Calculated properties

[r2SCAN+rVV10] free-standing (100)-oriented film of polar orthorhombic HfO2 (Pmn21, 12 cation layers thick), Miller indices referred to a 3.4 × 5.1 × 3.8 Å cell, clean surface (remark: not checked against measurements): fraction of the bulk polar displacement present at the slab centre, along the bulk polar direction = 100 %, absolute in-plane polar displacement of the cations with respect to the anions at mid-film = 0.314 Å, out-of-plane polar displacement of cations relative to anions at the film centre (magnitude) = 0.000 Å
[B2GP-PLYP-D3(BJ)//ωB97X-D3(BJ)] gas-phase dissociative electron attachment e⁻ + AlH(SiMe3) → AlH⁻ + SiMe3 (remark: not checked against measurements): 0 K thermochemical threshold energy = 1.42 eV
[HSE06 on r2SCAN+rVV10 geometries] a 4-layer stack of MoS2 in AbA BcB CaC AcA stacking, sites lettered from the bottom, anions in capitals (remark: not checked against measurements): valence-band maximum (VBM) at Γ vs. vacuum above the slab = -5.805 eV, proportion of the valence-band-edge state localised in layer 1 from the bottom = 7 %, proportion of the valence-band-edge state localised in layer 2 from the bottom = 35 %, proportion of the valence-band-edge state localised in layer 3 from the bottom = 46 %, proportion of the valence-band-edge state localised in layer 4 from the bottom = 12 %, EC(K) − E_vac,top = -4.313 eV
[RPBE] Al3Zr (I4/mmm), Ti on Zr's site, D023 structure (remark: not checked against measurements): formation energy relative to the most stable Ti site in the extreme Al-rich limit, where a native defect has zero formation energy = 0.00 eV, formation energy relative to the most stable Ti site in the extreme Zr-rich limit, where a native defect has zero formation energy = 0.67 eV, ΔEf relative to the most stable Ti site (midpoint chemical potentials) = 0.00 eV